Simulation summary

1. gaseous Mo(EtCp)2H2, name: bis(ethylcyclopentadienyl)dihydridomolybdenum: r2SCAN-D4//ωB97X-D3(BJ) (remark: not checked against measurements; the ion is at best metastable) adiabatic electron affinity -0.40 eV, anion vertical detachment energy 0.70 eV
2. P-4m2 phase of Si3Ge in which boron substitutes for 4.17% of the silicon atoms (1.5×10²¹ dopants per cm³), ordered alloy, periodic array of neutral dopants, site beside 4 Si, at the undoped r2SCAN lattice, site symmetry -42m, no spin-orbit coupling: r²SCAN (remark: not checked against measurements; another form is close in energy, and other methods may prefer it) number of free holes per dopant 1
3. CH(SiCl3)CHCHCHCH ring adsorbed on the silicon-terminated (210) face of TiSi (axes ordered b < c < a): detailed balance with unit sticking on rev-vdW-DF2 (remark: this method missed its lab check on binding energies) log10 of the desorption rate constant in s⁻¹ (200 °C) 7.2, log10 of the desorption rate constant in s⁻¹ (300 °C) 9.0, log10 of the desorption rate constant in s⁻¹ (400 °C) 10.2
4. gaseous CaI2, name: calcium diiodide: r2SCAN-D4//ωB97X-D3(BJ) (remark: not checked against measurements) vertical ionization energy 8.63 eV, adiabatic ionization energy (the cation is rearranged) 8.35 eV, adiabatic electron affinity 1.28 eV
5. COS adsorbed on bare RuAl(110), coverage 1.00 per nm², reacted: split into CO (on Ru) and S (on Al and Ru), 1 S-C bond opened: r2SCAN+rVV10 (remark: this method missed its lab check; other products may be lower) reactive adsorption energy from the gas (negative if exothermic) -4.28 eV
6. PCl3 on the bare molybdenum (110) surface, coverage 0.89 per nm², reacted: split into P (on Mo) and 3 × Cl (on Mo), 3 P-Cl bonds opened: rev-vdW-DF2 (remark: the same calculation in r2SCAN+rVV10 missed its lab check) reactive adsorption energy from the gas (negative if exothermic) -8.16 eV
7. a-In–Ga–Zn–O with cation ratio In:Ga:Zn = 1:2:1, O atom (bonded to 2 Ga and 1 Zn; 3.60 Å from the defect) at an O vacancy (charge +2; the missing O was bonded to 2 In and 1 Ga; nearest metals Ga at 2.0 Å, In at 2.0 Å, In at 2.9 Å, In at 3.4 Å and Ga at 3.5 Å): r²SCAN (remark: not checked against measurements; a learned potential made the glass; includes a lasting rearrangement of the glass; without the cell's charged background, about 0.2 eV higher per unit of positive charge; with the core hole its sign may differ) initial-state O 1s binding-energy shift (relative to its element's mean in the defect-free film) 0.10 eV, initial-state O 1s binding-energy shift (relative to the same atom without the defect) -0.02 eV
8. gas-phase dissociative ionization e⁻ + Ta(NtBu)Cl → Ta(NtBu) + Cl⁺ + 2 e⁻: r2SCAN-D4//ωB97X-D3(BJ) (remark: not checked against measurements) thermochemical threshold energy at 0 K 17.85 eV
9. fluorinated wurtzite ZnO(0001), with 5.6 bridging F per nm², etch step *ZnF + HF(g) → *ZnF-F + H (on 1 O) (HF splitting its H-F bond), before the step, one O at the site has bonded Zn neighbors at 1.93, 1.93, 1.93 and 1.98 Å, simulation cell area 1.08 nm²: transition-state theory on RPBE//r2SCAN+rVV10 (remark: not checked against measurements; a barrierless path may exist; the polar slab has an unscreened field) log10 of the rate of crossing the barrier in s⁻¹ (from the gas at 1 Torr, per free site, 250 °C) -4.9, log10 of the rate of crossing the barrier in s⁻¹ (from the gas at 1 Torr, per free site, 600 °C) -1.8, log10 of the rate constant of crossing the barrier in s⁻¹ (from the adsorbed state, 25 °C) -10.2, log10 of the rate constant of crossing the barrier in s⁻¹ (from the adsorbed state, 250 °C) -0.2, log10 of the rate constant of crossing the barrier in s⁻¹ (from the adsorbed state, 600 °C) 5.2
10. the reaction SiH2Cl2* → SiH2Cl* + Cl* on Ni/Si-terminated NiSi(111) precovered with 2.6 Si per nm², 1.16 nm² cell: harmonic transition-state theory on RPBE//rev-vdW-DF2 (remark: the reactant is unbound in this method, so this means little) log10 of the forward rate constant in s⁻¹ (200 °C) 2.0, log10 of the forward rate constant in s⁻¹ (300 °C) 3.8, log10 of the forward rate constant in s⁻¹ (400 °C) 5.0
11. wurtzite AlN containing 8.33 at.% lanthanum relative to total cations, (0001) layer biaxially strained by -3%, one Al44La4N48 quasirandom cell, no configurational averaging: r2SCAN+rVV10 (remark: this method missed its lab check) electromechanical coupling kt² 2.6 %
12. breaking of the Si-O bond in a cluster model of SiGe oxide, Si(OH)3-OGe(OH)3, on reaction with HF in the aqueous phase, 3 additional explicit water molecules, 1 M etchant, associative mechanism: r2SCAN-D4/SMD//B3LYP-D4 (remark: this method missed its lab check) Gibbs energy of the product complex relative to the separated reactants (25 °C) -8.7 kJ/mol
13. methylated amorphous SiO2 (a model of SiOCH), with 2.8 Si-CH3 and 1.4 OH per nm², reaction [C4H10O3P]* + Ru(chd)(CO)3 → [C4H10O3P]Ru(chd)(CO)2* + CO (Ru(chd)(CO)3 = tricarbonyl(1,3-cyclohexadiene)ruthenium) at a full inhibitor layer of butylphosphonic acid (bound by BuPO3H2 + OH* → PC4H10O3* + H2O; 0.7 per nm²), 1.45 nm² cell, gas at 10 Pa: transition-state theory on rev-vdW-DF2//r2SCAN+rVV10 (remark: not checked against measurements; an unconfirmed saddle; one patch of a glass that a learned potential made; the slab may have a lower form; with estimated vibrations) Arrhenius activation energy of the reaction from the adsorbed state (250 °C) 2.44 eV, log10 of the rate constant of the reaction from the adsorbed state in s⁻¹ (250 °C) -12.0, log10 of the reverse rate constant in s⁻¹ (250 °C) 3.1, log10 of the reaction probability per collision (250 °C) -25.3
14. w-BeO with a 180° domain wall on (10-10), IDB* boundary on {10-10}, -4% equibiaxial strain ⊥ c: LDA on r2SCAN+rVV10 geometries (remark: not checked against measurements) wall energy 299.8 mJ/m², barrier for the whole wall to move one step 720.3 mJ/m²
15. uncovered (0001) face of ruthenium, band of the antisymmetric C-H stretch of CH3 bonded to N (the higher in wavenumber of 2 such; 7 modes per cell) at the reacting site after the step Hf(NMe2)4 → Hf(NMe2)3* + NMe2*, cell area 1.0 nm²: PBEsol (remark: the product may have lower forms) mean length of the stretching bonds 1.109 Å
16. Si(100)-(2×1), with one H on each dimer atom, surface Si atom (bonded to H and 2 Si, and to F of the adsorbate; 0.1 Å above the adsorbate-free surface's top heavy atom) beside reacted hexafluorobutadiene (split into C4F5 (on Si) and F (on Si)), coverage 0.85 per nm²: r2SCAN ΔSCF on r2SCAN+rVV10 geometries (remark: its lab check passed, but had no case like this; other products may be lower) core-level Si 2p3/2 binding energy (from the vacuum level of the adsorbate-free surface, calibrated to one measured line) 105.31 eV, core-level Si 2p3/2 binding-energy shift (relative to the substrate's own line) 1.46 eV, initial-state part of the Si 2p3/2 shift (relative to the substrate's own line) 0.76 eV, final-state (screening) part of the Si 2p3/2 shift (relative to the substrate's own line) 0.70 eV
17. a-LaAlO3, reaction La-O + NH3 → La-NH2 + H-O of one molecule with one La-O bond, for one 2.28 Å La–O bond chosen for its low-energy transition state, attacked La coordinated by 6 O, leaving O by 3 La, La–O–La angles 103° and 114° to that bond: PBE0-D3(BJ) on r2SCAN+rVV10 geometries (remark: a learned potential made the glass) calculated gap of the cell at Γ (before the molecule comes) 6.04 eV, calculated gap of the cell at Γ (with the molecule beside it, before it reacts) 6.07 eV
18. polar orthorhombic (Pca21) HfO2 with Ce on 6.25% of the cation sites, (111) film at -1% biaxial strain, one quasi-random Hf30Ce2O64 cell, uniform polarization reversal through the tetragonal structure: r2SCAN+rVV10 (remark: this method missed its lab check; real films switch at far lower fields) intrinsic coercive field from the path's steepest slope (forward) 15.6 MV/cm, intrinsic coercive field from the path's steepest slope (backward) 15.9 MV/cm
19. P42/nmc tetragonal HfO2, Ba on 3.12% of cation sites, compensating O vacancies on 1.56% of O sites, in-plane lattice fixed to the polar phase's (111) plane at -1% biaxial strain, most stable orientation of this phase, one Hf31BaO63 special quasirandom structure: PBEsol (remark: the same calculation in r2SCAN+rVV10 missed its lab check; the tetragonal cell is distorted, and is tetragonal only on average) energy relative to the polar Pca21 film 44.2 meV per formula unit
20. CHCNH adsorbed on Rh(111): rev-vdW-DF2 net Bader charge on the adsorbate -0.44 e, work function change on adsorption (one adsorbate per 1.01 nm²) -0.49 eV, highest harmonic wavenumber of the adsorbate 3330 cm-1
21. bixbyite In2O3 in Ia-3, Rh on In's site, on the 8a site with 6 O neighbours at a mean 2.18 Å: DD-RSH-CAM zero phonon line (hole capture at charge 0) 1.99 eV, relaxation energy (hole capture at charge 0) 0.73 eV, mean phonon energy (hole capture at charge 0) 66 meV, lower bound on the Huang Rhys factor (hole capture at charge 0) 11.0, classical barrier to nonradiative capture (hole capture at charge 0) 0.55 eV, emission peak if radiative (hole capture at charge 0) 1.26 eV
22. gas-phase ion-pair formation e⁻ + BH3(PMe3) → BH2(PMe3)⁺ + H⁻ + e⁻: B2GP-PLYP-D3(BJ)//ωB97X-D3(BJ) (remark: not checked against measurements) thermochemical threshold energy at 0 K 9.07 eV
23. gas-phase dissociative attachment (e + Co(SiCl3)(CO)2 → SiCl3⁻ + Co(CO)2): B2GP-PLYP-D3(BJ)//ωB97X-D3(BJ) (remark: not checked against measurements; the double hybrid and the other functionals disagree; a ground state's spin is unsure; spin-contaminated) thermochemical threshold energy at 0 K -1.51 eV
24. gas-phase dissociative electron attachment e⁻ + GeCl3(SMe) → GeCl3 + SMe⁻: PBE0-D3(BJ)//ωB97X-D3(BJ) (remark: not checked against measurements) thermochemical threshold energy at 0 K 1.28 eV